First-principles data

crystal; space group; system; theory; remark; result
ordered Ge0.25Si0.75; #6; -; HISS; -; "calculated widest gap near the Fermi level 1.031 eV; calculated gap between filled and empty levels 1.031 eV"
Si4C3Ge; Pmn21; neutral Si vacancy (next to 3 C), 32-atom cell, from the pure elements; hybrid DFT (HSE06); doubtful: it includes the strain energy of another functional's geometry; formation energy 1.05 eV
Ca2YZn3 intermetallic; #123; (110) face, 5.0 Å film; r²SCAN+SOC; -; density of states within about 0.2 eV of the Fermi level 0.696 states/eV per atom
Ba7Sb4O; #12; v_Sb⁰ defect (7-fold site), 36-atom cell; r²SCAN+rVV10; -; "net spin moment of the cell 0.972 μB; largest spin moment on one atom 0.050 μB"
NbGeAs; #129; Nb_Ge⁰ defect, 24-atom cell, from the pure elements; hybrid DFT (HSE06); doubtful: it includes the strain energy of another functional's geometry; formation energy 2.34 eV
Hf2S (hafnium sulfide); #164; -; DFT (r2SCAN); -; "density of states within about 0.2 eV of the Fermi level 0.252 states/eV per atom; mean Fermi velocity 5.350 10⁵ m/s"
SrMgZn intermetallic; #129; -; MACE-MPA-0 (machine-learned potential); -; lowest optical phonon at the zone centre (negative if imaginary) 72.65 cm⁻¹
CoNiAl6 intermetallic; #160; -; r²SCAN+rVV10; -; "density of states within about 0.2 eV of the Fermi level 0.482 states/eV per atom; spin polarisation near the Fermi level -25.29 %; largest spin moment on one atom 1.779 μB"
(010)-oriented Ga2In3AsSb4 surface; #8; 6.7 Å film; DFT (PBEsol); -; surface energy 0.52 J/m²
Nb4Co4SiGe3; P-43m; -; hybrid DFT (HSE06); -; formation energy -0.48 eV per atom
K2CdSn; Cmcm; -; DFT (r2SCAN); -; "lattice constant a 10.93 Å; lattice constant b 8.589 Å; lattice constant c 6.447 Å"
GaAlMgGeN4; #46; -; hybrid DFT (HSE06); doubtful: it includes the strain energy of another functional's geometry; energy of mixing from MgGa2GeN4 and MgAl2GeN4 in the Amm2 structure 0.196 meV/atom